Calculated properties

We ran r²SCAN on a neutral interstitial hydrogen atom (H_i) in elemental silicon-II (32 atoms/cell) and found that its density of states N(E) averaged over approximately EF ± 0.4 eV is 0.356 states/eV per atom.
We ran LDA on the (11-20) surface of AlBNSb (R3m) (10.2 Å film) and found that its density of states N(E) averaged over approximately EF ± 0.2 eV is 0.124 states/eV per atom.
When a neutral indium vacancy defect (VIn) (site 1 of 3) in GaIn3Sc3N7 (Cm) (42 atoms/cell) is calculated with HSE06 (remark: doubtful: the moment doesn't fit the electron count, so bands are partly filled on this k-mesh), the calculated largest energy gap near the Fermi level is 1.324 eV, the calculated electronic gap between occupied and empty levels is 0.000 eV, the total spin magnetic moment of the cell is 2 μ_B and the largest atomic spin magnetic moment is 0.295 μ_B.
We ran PBE on a neutral N vacancy (site 2 of 4) in WMoN2 (P3m1) (32-atom cell) and found that its average outward breathing displacement of the defect's nearest neighbours is -0.011 angstrom and its largest displacement of a host atom is 0.074 angstrom.
When oxygen-site fluorine (FO) in baddeleyite-type NbNO (1-in-8 replacement) is calculated with PBEsol, the substitution energy E_sub is 0.1 eV.
When KHS (P21/m) is calculated with PBEsol, the average volume per atom is 22 Å³/atom.
When the AlGaInP3 (11-20) surface (P3m1) (4.0 Å thick film) is calculated with HSE06@PBE, the calculated band gap is 2.8 eV.
When Pd3Co2Fe5 (P4/mmm) is calculated with PBE, the density of states N(E) averaged over approximately EF ± 0.4 eV is 0.840 states/eV per atom, the spin polarisation near the Fermi level is -61.93 % and the largest atomic spin magnetic moment is 3.046 μ_B.
We ran PBE0@PBE on the anti-PbCl2-type rubidium sulphide (010) surface (10.1 Å thick film) and found that its calculated band gap is 3.1 eV.
When neutral platinum on the germanium site (PtGe) (9-fold site) in PtZrGe2 (Pmn21) (32-atom simulation cell, with respect to the elemental phases) is calculated with PET-OMAD-S (machine-learned potential), the ΔEf is -0.1 eV.
When I substituting for Se (site 1 of 4) in Mo3NbS4Se4 (P3m1) (1 in 12) is calculated with PBE+D3(BJ), the cell parameter a is 3.257 angstrom, the unit cell dimension c is 24.58 angstrom, the average bond length at the dopant site (3 nearest neighbors) is 2.749 angstrom and the volume change per atom is 0.410 %.
When Sn6V4Nb2Y (C222) is calculated with PBEsol, the density of states N(E) averaged over approximately EF ± 0.4 eV is 0.622 states/eV per atom.